Calculated properties

Crystal  Symmetry  Method  Density of states within about 0.2 eV of the Fermi energy [states/eV per atom]
cubic ZnLi₇  No. 225  HSE06  0.379